Simulation summary

| compound | space group | case | theory | remark | result |
|---|---|---|---|---|---|
| NbAl₃ (niobium trialuminide) | I4/mmm | bound F–vacancy pair, with the vacancy on the Nb site,, F coordination: 2 Al, incl. E_f(V_Nb) vs. elemental Nb, F source: HF, H₂ released | PBEsol on rescaled r²SCAN geometries | not checked against measurements | solution energy (without zero-point energy) 2.36 eV; solution energy (with zero-point energy from r2SCAN) 2.29 eV |
| an extra Ni atom in organosilicate glass (SiCOH) with two methyl groups to three Si | - | charge +1, Fermi level at mid-gap, mean over cells' lowest sites | HSE06 on r²SCAN geometries | not checked against measurements; the glass is a bond-switching model | solution energy (against a free Ni atom) -1.88 eV |
| densified glassy SiO₂ | - | one H2O molecule, lowest-energy site in one cell, centered 1.6 Å from the nearest atom of the pristine glass, shortest contact H–O 1.64 Å | r²SCAN+rVV10 | not checked against measurements; the glass is a bond-switching model | solution energy (from the free gas, negative if bound) -0.69 eV; zero-point correction to the solution energy 0.15 eV |
| Ti₅Si₃ (pentatitanium trisilicide) | P6₃/mcm | W_Si, rich limits from the elemental reference phases or the onset of spontaneous vacancy formation, neglecting secondary compound phases | r2SCAN | not checked against measurements | solution energy (Ti-rich, W from bulk W) 1.33 eV; solution energy (Si-rich, W from bulk W) 3.50 eV |
| interstitial Sr in organosilicate glass (SiCOH) with a methyl-to-Si ratio of 1 | - | charge +2, Fermi level at the gap centre, ⟨lowest-energy site⟩ averaged over the simulation cells | r²SCAN+rVV10 on r²SCAN geometries | not checked against measurements; the glass is a bond-switching model | solution energy (against bulk Sr) -1.18 eV; solution energy (against a free Sr atom) -3.15 eV |
| Mo2N | I41/amd | Co on Mo's site | RPBE on r²SCAN geometries | not checked against measurements; the host's order may not be its lowest; the perfect host can distort, which makes this less sure; the ideal crystal is unstable in this method; may not be converged with the cell's size | solution energy (against bulk Co and bulk Mo) 0.42 eV |
| NiAl (nickel monoaluminide) | Pm3̄m | Ge_Al, rich limits from the elemental reference phases or the onset of spontaneous vacancy formation, neglecting secondary compound phases | optB86b-vdW on r²SCAN geometries | not checked against measurements | solution energy (Ni-rich, Ge from bulk Ge) -0.28 eV; solution energy (Al-rich, Ge from bulk Ge) 0.78 eV |
| IrO₂ (iridium oxide) | P4₂/mnm | Cu_Ir | optB86b-vdW on r²SCAN geometries | not checked against measurements; a structure wasn't relaxed in its final electronic state | solution energy (against bulk Cu and bulk Ir) 0.88 eV |
| Ta₂N (ditantalum nitride) | P3̄1m | Oᵢ, energetically preferred site, O with 6 Ta and 2 N neighbors, H₂O as the O source, H₂ released | r2SCAN | not checked against measurements | solution energy (without zero-point energy) 0.71 eV; solution energy (with zero-point energy) 0.48 eV |
| Cu (copper) | Fm3̄m | Co_Cu | RPBE on r²SCAN geometries | not checked against measurements | solution energy (against bulk Co) 0.66 eV |
| TiC (titanium carbide) | Fm3̄m | Ag_Ti, rich limits from the elemental reference phases or the onset of spontaneous vacancy formation, neglecting secondary compound phases | optB86b-vdW on r²SCAN geometries | not checked against measurements | solution energy (Ti-rich, Ag from bulk Ag) 6.37 eV; solution energy (C-rich, Ag from bulk Ag) 5.51 eV |
| hydrogenated amorphous silicon carbon nitride (SiCN:H) with 39 at.% H (model composition Si₃₆N₂₂C₂₈H₅₄) | - | one Kr atom, lowest-energy site in one cell, centered 2.37 Å from the nearest atom of the pristine glass, shortest contact Kr–H 2.42 Å | r²SCAN on r²SCAN+rVV10 geometries | not checked against measurements; the glass is a bond-switching model | solution energy (from the free gas, negative if bound) 0.25 eV |
| Si₂₂C₂₂O₃₃H₆₆ model of organosilicate glass (SiCOH) with a methyl-to-silicon ratio of 1 | - | one N2 molecule, lowest-energy site in one cell, centered 2.16 Å from the nearest atom of the pristine glass, shortest contact N–H 2.58 Å | r²SCAN+rVV10 | not checked against measurements; the glass is a bond-switching model | solution energy (from the free gas, negative if bound) -0.17 eV; zero-point correction to the solution energy 0.03 eV |
| one excess Bi atom in methyl-terminated silicate glass (SiCOH) having 2 methyl groups per 3 Si atoms | - | charge +1, Fermi level at the gap centre, ⟨lowest-energy site⟩ averaged over the simulation cells | r2SCAN | not checked against measurements; the glass is a bond-switching model | solution energy (against bulk Bi) 2.79 eV; solution energy (against a free Bi atom) 0.51 eV |
| Ta₂C (tantalum hemicarbide) | P3̄m1 | Ag_Ta | optB86b-vdW on r²SCAN geometries | not checked against measurements | solution energy (against bulk Ag and bulk Ta) 3.84 eV |
| TaC (tantalum carbide) | Fm3̄m | Pt_Ta, rich limits from the elemental reference phases or the onset of spontaneous vacancy formation, neglecting secondary compound phases | PBEsol on r²SCAN geometries | not checked against measurements | solution energy (Ta-rich, Pt from bulk Pt) 4.45 eV; solution energy (C-rich, Pt from bulk Pt) 4.02 eV |
| RhAl | Pm-3m | C trapped at a vacancy of Al, C next to 1 Al and 4 Rh, including the vacancy's formation, C taken from diamond, removed Al referred to the pure element | r2SCAN | not checked against measurements | solution energy (without zero-point energy) 6.01 eV |
| HfO₂ in the amorphous state | - | one H2O molecule, lowest-energy site in one cell, centered 2.45 Å from the nearest atom of the pristine glass, shortest contact H–O 1.56 Å | rev-vdW-DF2 on r²SCAN+rVV10 geometries | not checked against measurements; a learned potential made the glass; for the intact gas, which may also react with the glass | solution energy (from the free gas, negative if bound) -1.09 eV |
| interstitial Rh in organosilicate glass (SiCOH) with a methyl-to-Si ratio of 1 | - | charge +2, Fermi level at the gap centre, ⟨lowest-energy site⟩ averaged over the simulation cells | r2SCAN | not checked against measurements; the glass is a bond-switching model | solution energy (against bulk Rh) 6.83 eV; solution energy (against a free Rh atom) 1.43 eV |
| interstitial Rb in amorphous InGaZnO₄ | - | charge +1, Fermi level at the gap centre, ⟨lowest-energy site⟩ averaged over the simulation cells | HSE06 on r²SCAN geometries | not checked against measurements; a learned potential made the glass | solution energy (against a free Rb atom) -2.77 eV |
| an extra Pd atom in amorphous TaN | - | relaxed from the largest voids, mean over sites | RPBE on r²SCAN geometries | not checked against measurements; a learned potential made the glass; the glass settled further at some sites | solution energy (against bulk Pd) 0.59 eV |
| interstitial Cu in amorphous W₅₀Si₂₀N₃₀ | - | relaxation started from the biggest holes in the network, averaged over sites | PBEsol on r²SCAN geometries | not checked against measurements; a learned potential made the glass; the glass settled further at some sites | solution energy (against bulk Cu) 0.56 eV |
| single Li impurity atom in glassy SiOₓ with x = 1.75 | - | charge +1, Fermi level at the gap centre, ⟨lowest-energy site⟩ averaged over the simulation cells | HSE06 on r²SCAN geometries | not checked against measurements; the glass is a bond-switching model | solution energy (against a free Li atom) -2.63 eV |
| V₂N (divanadium nitride) | P3̄1m | Ru_N, lowest-energy inequivalent site, rich limits bounded by the elemental phases or spontaneous vacancy formation, competing compounds not considered | PBEsol on r²SCAN geometries | not checked against measurements | solution energy (V-rich, Ru from bulk Ru) 3.62 eV; solution energy (N-rich, Ru from bulk Ru) 6.99 eV |